Calculated properties

| crystal | symmetry | system | theory | remark | result |
|---|---|---|---|---|---|
| PtSi4Ti | R-3m, #166 | - | DFT-PBEsol | - | calculated bandgap energy 0.00 eV |
| Hf2Si3C4Ge | R3m | - | DFT-r2SCAN | - | D(E) averaged from about 0.2 eV below to about 0.2 eV above EF 0.158 states/eV per atom |
| TaW | Cmm2 | - | EAM (force field) | - | V/N 16.8 Å³/atom |
| Co8IrTa2Ti | Cm, #8 | - | DFT-PBE | - | V/N 12.2 Å³/atom |
| Ge2MnZn2 | Imm2, #44 | - | PET-OMat-S (machine-learned potential) | - | E_form 0.16 eV/atom |
| B2CCdGe | Pmn21, #31 | - | DFT-PBEsol | - | V/N 13.7 Å³/atom |
| Ge3N8Zr3 | C2, #5 | - | PET-MAD-S 1.6 (machine-learned potential) | without LO-TO splitting | maximum zone-center phonon frequency (no LO-TO splitting) 855 1/cm |
| B2 AuMg | Pm-3m, #221 | -3% biaxial strain in the (111) plane | revPBE+D3(BJ) | - | D(E) averaged from about 0.2 eV below to about 0.2 eV above EF 0.272 states/eV per atom; average Fermi velocity 13.53 10⁵ m/s; E_strain 21.91 meV/atom; average in-plane stress (σxx + σyy)/2 (tensile > 0) -7.225 GPa |